{"compound": "NaPd₃Tl₄Pb", "space_group": "P6/mmm", "method": "DFT-r2SCAN", "highest vibration at Γ, without the longitudinal shift [cm⁻¹]": 194, "lowest optical vibration [cm⁻¹]": 13, "frequency of Na in step with its own copies [cm⁻¹]": 81}
{"compound": "WSi₂O₇", "space_group": "Pa3̄", "method": "DFT-r2SCAN", "highest vibration at Γ, without the longitudinal shift [cm⁻¹]": 1199, "share of the strongest infrared line between 770 and 1250 cm⁻¹ in the strength of all [%]": 36, "strength of the strongest infrared line between 770 and 1250 cm⁻¹ [km/mol per formula unit]": 5981, "strength per volume of all the infrared lines between 770 and 1250 cm⁻¹ [km/mol per Å³]": 88.30, "strongest infrared line between 770 and 1250 cm⁻¹ [cm⁻¹]": 905}
{"compound": "BaAg4Al4", "space_group": "I422", "method": "DFT-r2SCAN", "highest vibration at Γ, without the longitudinal shift [cm⁻¹]": 358, "lowest optical vibration [cm⁻¹]": -30}